DFT-HSE06 predicts that an interstitial O atom in luzonite Ga3AlAs4 (atomically ordered alloy) (remark: a lower state may be missing; a charge may not be stable; this method missed its lab check) has a (0/2-) CTL above the VBM of 1.44 eV and a (0/2-) CTL below the CBM of 0.23 eV.
DFT-r2SCAN gives a defect pair of substitutional Mg on the In site and substitutional Si on the In site in zinc-blende indium monophosphide (No. 216) (charge 0, Cs symmetry, local vibrational mode: the 11th highest of 12 found about its light atoms, in a phonon gap) (remark: its lab check passed, but had no case like this; further local modes may be missing) a vibrational frequency in the harmonic approximation of 203 1/cm, a harmonic LVM frequency ω with ³⁰Si instead of ²⁸Si as the defect Si atom of 202 1/cm and a harmonic frequency with ²⁶Mg replacing ²⁴Mg at the defect's Mg site of 201 1/cm.
DFT-PBEsol predicts that beryllium-doped Hf0.5Zr0.5O2 in the polar Pca2_1 phase, Be on 3.12% of cation sites with compensating V_O on 1.56% of O sites (epitaxially strained to the (111) plane of the polar phase at 0% biaxial strain, in its own lowest-energy orientation, single Zr16Hf15BeO63 SQS) (remark: not checked against measurements) has a calculated bandgap energy (counting any defect levels) of 3.84 eV.
r2SCAN+rVV10 predicts that SiHMe3 adsorbed on Si(111), with one Cl on each top Si atom (coverage 0.87 per nm², intact) has a slab deformation energy of 0.00 eV, an adsorbate deformation energy of 0.00 eV, an adsorbate-slab interaction energy, excluding deformation energies of -0.28 eV and a change in nonlocal dispersion energy on adsorption of -0.21 eV.